At the DFT-r2SCAN level, ZnHfF6 (space group Fm-3m) (temperature: 300) shows a largest principal value of the r2SCAN BTE lattice thermal conductivity tensor at 300 K of 3.75 W m-1 K-1, a mean κ_lat at 300 K with no phonon–isotope scattering (r2SCAN phonon BTE) of 3.15 W m-1 K-1, a four-phonon contribution to the total scattering rate of heat-carrying phonons at 300 K (BTE, r2SCAN) of 19.0 %, a phonon MFP at 50% of cumulative κ_L at 300 K from the Boltzmann transport equation with r2SCAN of 9.4 nm, a κ_L along a at 300 K (BTE, r2SCAN) of 2.84 W m-1 K-1 and a lattice thermal conductivity along the b axis at 300 K (BTE, r2SCAN) of 2.84 W m-1 K-1.